Cu(110) with adsorbed H2S and no other surface species or termination layer, coverage 0.93 per nm², intact by rev-vdW-DF2 -> shortest bond from adsorbate S to surface Cu 2.32 Å
thermal ALD sequence of [Mo((CH3)3CN)2(N(CH3)2)2] and then Si3H8 for MoSi2 growth on (112)-oriented tetragonal MoSi2 terminated by silicon, doses: 10 Pa for 2 s then 100 Pa for 10 s, with 5 s purges by a mean-field microkinetic model on optB88-vdW//rev-vdW-DF2 (worse than guessing on published processes) (remark: this model missed its lab check; growth from the precursor alone may be false; the model has no sink for the precursor's carbon, so any that stays limits growth; saturation is unsure, as dense layers rebuild the surface; no growth of MoSi2, with solid Si3N4 favoured; that may be false, as this functional puts deposition too far uphill) -> net Mo growth per cycle (100 °C) 0.00 atoms/nm², net Si growth per cycle (100 °C) 0.00 atoms/nm²
gaseous [CuBr]2, name: copper monobromide dimer by CCSD(T)//ωB97X-D3(BJ) (remark: not checked against measurements) -> adiabatic ionization energy 9.02 eV, vertical electron affinity 0.75 eV, adiabatic electron affinity (the anion is rearranged) 1.60 eV, anion vertical detachment energy (the anion is rearranged) 2.34 eV
underdense amorphous InGaZnO4 of density 4.75 g/cm³, O atom (bonded to 1 In, 1 Ga and 1 Zn; 2.95 Å from the defect) at an O vacancy (charge 0; the missing O was bonded to 1 In, 1 Ga and 1 Zn; nearest metals In at 1.5 Å, Zn at 1.7 Å, Ga at 2.7 Å, Zn at 2.9 Å and Zn at 3.5 Å) by r²SCAN (remark: not checked against measurements; a learned potential made the glass; includes a lasting rearrangement of the glass; with the core hole its sign may differ) -> initial-state O 1s binding-energy shift (relative to its element's mean in the defect-free film) -0.46 eV, initial-state O 1s binding-energy shift (relative to the same atom without the defect) -0.43 eV
electron-induced dipolar dissociation of gaseous MoHCl2 into Cl⁻ and rearranged MoHCl⁺ by PBE0-D3(BJ)//ωB97X-D3(BJ) (remark: not checked against measurements) -> thermochemical threshold energy at 0 K 8.50 eV
TiNI2 adsorbed on the N/Ti termination of TiN(100) by r²SCAN+rVV10//rev-vdW-DF2 (remark: the same calculation in rev-vdW-DF2 missed its lab check) -> formation energy (against Ti(s), HI(g), NH3(g) and H2(g)) -5.15 eV
O_As near the Al2O3/As-terminated In0.5Ga0.5As(001) interface, 4.4 Å into the In0.5Ga0.5As from interface 1, the upper As-terminated (001) face of In0.5Ga0.5As against Al2O3 by TASK (remark: one site in one model; includes a wider rearrangement of the stack; the same calculation in HSE06 missed its lab check) -> transition level above valence band of In0.5Ga0.5As (+1/-1) 0.45 eV
C2H4 adsorbed on Ir(211), 1.09 nm² cell by optB88-vdW//rev-vdW-DF2 (remark: lies above a mixture of thinner and denser layers in rev-vdW-DF2) -> mean adsorption energy per adsorbate (negative if bound) (4.6 per nm²) -1.58 eV
carbon-containing 22° asymmetric GB with boundary planes (10 -9 -1 7) and (5 -11 6 7) in hcp ruthenium, lowest arrangement found, 1.69 solute atoms per nm² by r²SCAN (remark: the solute changed the boundary's structure) -> shortest C-Ru distance 2.02 Å, mean Bader charge of the C solute atoms -0.79 e, mean Voronoi volume of the C solute atoms 9.9 Å³
clean (001)-oriented slab of monoclinic ZrO2, etch step *Zr + *OH + HF(g) → *Zr-F + H2O(g) (HF turning OH into H2O; once the site has reacted with 1 HF), 1.07 nm² cell by transition-state theory on ωB97M-V//r²SCAN+rVV10 (remark: not checked against measurements; a barrierless path may exist; a lower path may exist; the products lie above the transition state; the surface is metastable, as it has a lower form) -> log10 of the rate of crossing the barrier in s⁻¹ (from the gas at 1 Torr, per free site, 250 °C) 4.0, log10 of the rate of crossing the barrier in s⁻¹ (from the gas at 1 Torr, per free site, 600 °C) 3.4, log10 of the rate constant of crossing the barrier in s⁻¹ (from the adsorbed state, 25 °C) 2.0, log10 of the rate constant of crossing the barrier in s⁻¹ (from the adsorbed state, 250 °C) 6.7, log10 of the rate constant of crossing the barrier in s⁻¹ (from the adsorbed state, 600 °C) 9.2
reaction Ti(N(CH3)2)Cl2* → TiCl2* + N(CH3)2* on Si/Ti-terminated C54-TiSi2(131) (axes a < b < c) by optB88-vdW//rev-vdW-DF2 (remark: the same calculation in rev-vdW-DF2 missed its lab check) -> activation barrier from the adsorbed reactant 1.14 eV
Cu2O(100) with 5.6 bridging OH per nm² (a model of copper's native oxide), Hf(NO3)4 adsorbed, 1.43 nm² cell by transition-state theory on HSE06-D3(BJ)//r²SCAN+rVV10 (remark: not checked against measurements) -> Arrhenius activation energy of molecular desorption (250 °C) 1.59 eV, log10 of the rate constant of molecular desorption in s⁻¹ (150 °C) 0.7, log10 of the rate constant of molecular desorption in s⁻¹ (250 °C) 4.3, log10 of the rate constant of molecular desorption in s⁻¹ (350 °C) 6.8, log10 of the rate constant of molecular desorption in s⁻¹ (450 °C) 8.5